Simulation summary

We ran HSE06-D3(BJ)//r2SCAN+rVV10 on the reaction Si-H* + HfCl4 → Si-HfCl3* + HCl (ligand exchange on a hydrogen-ended surface) on Si(111), with one H on each top Si atom (1.15 nm² cell) (remark: not checked against measurements) and found that its adsorption energy before reaction, E(adsorbed) − E(separated) is -0.57 eV, its E_rxn (separated products vs. separated reactants) is 1.13 eV, its E(adsorbed products) − E(separated reactants), before desorption is 1.01 eV and its desorption energy of the gas-phase product is 0.12 eV.
When the reaction O-MoCl4* + BH3 → O-MoHCl3* + BH2Cl (ligand swap with a co-reactant; following O-H* + MoCl5 → O-MoCl4* + HCl; the grafted Mo is bonded to one O of the surface) on silanol-terminated SiO2(101) in the α-cristobalite structure, α_OH = 4.9 OH/nm² (single silanols only) (1.63 nm² cell) is calculated with RPBE//r2SCAN+rVV10 (remark: not checked against measurements), the adsorption energy before reaction, E(adsorbed) − E(separated) is -0.48 eV, the E_rxn (separated products vs. separated reactants) is -0.26 eV, the E(adsorbed products) − E(separated reactants), before desorption is -0.07 eV and the desorption energy of the gas-phase product is -0.19 eV.
When the reaction In(CH3)3(g) + NH2* → NH(In(CH3)2)* + CH4(g) (exchange with a surface group; the two bonds swap partners) at a surface Al atom on otherwise bare AlN(10-10) (a neighbouring N bears H, 1.23 nm² cell) is calculated with rev-vdW-DF2//r2SCAN+rVV10 (remark: not checked against measurements; the reference surface relaxed to a lower form; the surface rearranged as it relaxed), the adsorption energy before reaction, E(adsorbed) − E(separated) is -2.10 eV.
When the reaction (O)2Zr(NMe2)2* + H2O → (O)2Zr(NMe2)(OH)* + HNMe2 (co-reactant's ligand exchange; following O-H* + Zr(NMe2)4 → O-Zr(NMe2)3* + HNMe2 and then O-H* + O-Zr(NMe2)3* → (O)2Zr(NMe2)2* + HNMe2; the grafted Zr is bonded to four O of the surface) on hydroxylated m-ZrO2(-111) (4.5 bridging OH nm⁻²) (1.33 nm² cell) is calculated with rev-vdW-DF2//r2SCAN+rVV10 (remark: not checked against measurements), the adsorption energy before reaction, E(adsorbed) − E(separated) is -1.29 eV, the E_rxn (separated products vs. separated reactants) is 0.02 eV, the energy of reaction from isolated reactants to isolated products, at the best site identified is -0.77 eV, the E(adsorbed products) − E(separated reactants), before desorption is -1.29 eV and the desorption energy of the gas-phase product is 1.31 eV.
We ran r2SCAN+rVV10 on the reaction O-H* + Hf(NEtMe)4 → O-Hf(NEtMe)3* + HNEtMe (first ligand exchange) on hydroxylated In2O3 (bixbyite) (111), 3.4 bridging OH/nm^2 (1.78 nm² cell) (remark: not checked against measurements) and found that its adsorption energy before reaction, E(adsorbed) − E(separated) is -2.02 eV, its E_rxn (separated products vs. separated reactants) is -0.92 eV, its energy of reaction from isolated reactants to isolated products, at the best site identified is -2.37 eV, its E(adsorbed products) − E(separated reactants), before desorption is -2.10 eV and its desorption energy of the gas-phase product is 1.17 eV.
When the etch step (*N)2(*NH)SiF + H2O(g) → (*N)2SiF(OH)···*NH2 (H2O adding across the Si-N back bond (to *NH); biaxially strained by -2%) on β-Si3N4(0001) (NH2: 6.0 nm⁻², NH: 6.0 nm⁻²) (1.44 nm² cell) is calculated with HSE06-D3(BJ)//r2SCAN+rVV10 with a CCSD(T) cluster correction (remark: not checked against measurements), the E_ads = E(surface + reactant) − E(surface) − E(reactant) is -0.41 eV and the reaction energy ΔE_r (product relative to isolated reactants) is 0.74 eV.
We ran HSE06-D3(BJ)//r2SCAN+rVV10 on the reaction SiCl4(g) → SiCl3* + Cl* (dissociative adsorption; SiCl3 goes to the Si atom and Cl to the C atom) at an atom of a step's edge and a top atom bonded to it (bare C and bare Si) on stepped (0001) surface of 4H-SiC (bilayer step height), all other surface sites capped by H (2.62 nm² cell) (remark: not checked against measurements) and found that its adsorption energy before reaction, E(adsorbed) − E(separated) is -0.70 eV and its ΔE_rxn from the separated reactants to the product is -1.24 eV.
When the reaction BH3(g) → BH2* + H* (dissociative adsorption; BH2 goes to the Sn atom and H to the Ge atom) at the two atoms of one dimer (bare Ge and bare Sn) on adsorbate-free Ge(001)-(2×1) (2.56 nm² cell) is calculated with RPBE//r2SCAN+rVV10 (remark: not checked against measurements; the adsorbed state is at another site), the adsorption energy before reaction, E(adsorbed) − E(separated) is -0.86 eV.
When the reaction Ge2H6(g) → GeH3* + GeH3* (dissociative adsorption; the two halves go to facing atoms of two dimer rows) at whichever two nearby dimer atoms give the lowest path (bare Ge and bare Ge) on clean Ge(001)-2×1, strained by −1.5% in its plane (2.48 nm² cell) is calculated with r2SCAN+rVV10 (remark: not checked against measurements), the adsorption energy before reaction, E(adsorbed) − E(separated) is -0.57 eV, the ΔE_rxn from the separated reactants to the product is -1.52 eV and the energy of reaction from isolated reactants to product, at the best site identified is -1.96 eV.
We ran RPBE//r2SCAN+rVV10 on the reaction C-H* + SiMe3(NMe2) → C-SiMe3* + HNMe2 (ligand exchange on a hydrogen-ended surface) on diamond(111), with one H on each top C atom (0.88 nm² cell) (remark: not checked against measurements) and found that its adsorption energy before reaction, E(adsorbed) − E(separated) is 0.27 eV, its E_rxn (separated products vs. separated reactants) is 2.17 eV, its E(adsorbed products) − E(separated reactants), before desorption is 2.31 eV and its desorption energy of the gas-phase product is -0.13 eV.
When the etch step *In + *OH + HCl(g) → *In-Cl + H2O(g) (HCl turning OH into H2O, with its Cl going to In) on amorphous InGaZnO4 slab with an areal density of 6.9 OH per nm² (1.16 nm² cell) is calculated with rev-vdW-DF2//r2SCAN+rVV10 (remark: not checked against measurements; one patch of a glass that a learned potential made; the surface is metastable, as it has a lower form), the E_ads of the reactant prior to reaction (more negative = stronger binding) is -0.43 eV, the reaction energy at infinite separation of both reactants and products is -0.97 eV, the energy of the adsorbed products relative to the separated reactants, before desorption is -1.42 eV and the desorption energy of the volatile product is 0.45 eV.
We ran HSE06-D3(BJ)//r2SCAN+rVV10 on the etch step Br2(g) → Br (on 1 Hf and 1 O) + Br (on 2 Hf) (Br2 breaking its Br-Br bond) on uncovered monoclinic HfO2 (001) (1.06 nm² cell) (remark: not checked against measurements; the surface is metastable, as it has a lower form) and found that its E_ads of the reactant prior to reaction (more negative = stronger binding) is -1.61 eV and its ΔE from the separated reactants to the product is -1.71 eV.
When the reaction SiCl2(g) + H* → SiHCl2* (insertion in a surface bond) at a surface Ge atom next to Si on H-covered Si(001)-2×1 (2.36 nm² cell) is calculated with RPBE//r2SCAN+rVV10 (remark: not checked against measurements), the adsorption energy before reaction, E(adsorbed) − E(separated) is 0.21 eV and the ΔE_rxn from the separated reactants to the product is -1.20 eV.
We ran rev-vdW-DF2//r2SCAN+rVV10 on the reaction Hf(NMe2)4 → Hf(NMe2)3* + NMe2* (dissociative adsorption) on bare InP(110) (1.47 nm² cell) (remark: not checked against measurements) and found that its adsorption energy before reaction, E(adsorbed) − E(separated) is -1.65 eV, its ΔE_rxn from the separated reactants to the product is -0.73 eV and its energy of reaction from isolated reactants to product, at the best site identified is -1.13 eV.
When the reaction AsH3(g) → AsH2* + H* (dissociative adsorption; AsH2 goes to the Si atom and H to the Sn atom) at the two atoms of one dimer (bare Si and bare Sn) on adsorbate-free Si(001)-(2×1) (2.36 nm² cell) is calculated with RPBE//r2SCAN+rVV10 (remark: not checked against measurements), the adsorption energy before reaction, E(adsorbed) − E(separated) is -0.51 eV and the ΔE_rxn from the separated reactants to the product is -1.00 eV.
When the reaction SiHCl3(g) → SiHCl2* + Cl* (dissociative adsorption) at the two atoms of one dimer (bare Si and bare Si) on otherwise H-covered Si(001)-2×1, with one P atom just under the site (2.36 nm² cell) is calculated with HSE06-D3(BJ)//r2SCAN+rVV10 (remark: not checked against measurements), the adsorption energy before reaction, E(adsorbed) − E(separated) is -0.57 eV.
When the reaction O-H* + InCl3 → O-InCl2* + HCl (first ligand exchange) on hydroxylated rutile SnO2(110) at terminal and bridging OH coverages of 4.7 and 4.7 per nm² (1.29 nm² cell) is calculated with RPBE//r2SCAN+rVV10 (remark: not checked against measurements; sensitive to the slab's thickness), the adsorption energy before reaction, E(adsorbed) − E(separated) is -0.43 eV and the energy of reaction from isolated reactants to isolated products, at the best site identified is 0.25 eV.
When the reaction Si2H6(g) → SiH3* + SiH3* (dissociative adsorption) at the two atoms of one dimer (bare Si and bare Si) on Si(001)-(2×1) with spectator H adatoms and a single Ga atom buried directly below the reaction site (2.36 nm² cell) is calculated with r2SCAN+rVV10 (remark: not checked against measurements), the adsorption energy before reaction, E(adsorbed) − E(separated) is -0.46 eV and the ΔE_rxn from the separated reactants to the product is -1.93 eV.
When the reaction HCl(g) → Cl* + H* (dissociative adsorption; Cl goes to the Ga adatom and H to the Ga rest atom) at an adatom and the nearest rest atom (bare Ga and bare Ga) on clean (2×2)-reconstructed GaN(0001) with gallium adatoms (1.05 nm² cell) is calculated with rev-vdW-DF2//r2SCAN+rVV10 (remark: not checked against measurements), the adsorption energy before reaction, E(adsorbed) − E(separated) is -0.19 eV and the ΔE_rxn from the separated reactants to the product is -1.83 eV.
We ran RPBE//r2SCAN+rVV10 on the ligand transfer O* + SiF4 → O-SiF3* + F*, which hands F to a top Mo atom (originally bonded to 6 O) on bare α-MoO3(010) (1.29 nm² cell) (remark: not checked against measurements; the slab may be too thin) and found that its E_ads of the reactant prior to reaction (more negative = stronger binding) is 0.30 eV and its ΔE from the separated reactants to the product is 1.52 eV.
When the etch step CH3F(g) → CH3 (on 1 O) + F (on 1 W) (CH3F breaking its C-F bond) on bare monoclinic WO3(001) (1.08 nm² cell) is calculated with rev-vdW-DF2//r2SCAN+rVV10 (remark: not checked against measurements), the E_ads of the reactant prior to reaction (more negative = stronger binding) is -0.61 eV and the ΔE from the separated reactants to the product is -0.68 eV.
We ran r2SCAN+rVV10 on the etch step F2(g) → F (on 1 O) + F (on 1 Ti) (F2 breaking its F-F bond) on bare rutile TiO2(110) (1.15 nm² cell) (remark: not checked against measurements; sensitive to the slab's thickness) and found that its E_ads of the reactant prior to reaction (more negative = stronger binding) is -0.31 eV and its ΔE from the separated reactants to the product is -2.72 eV.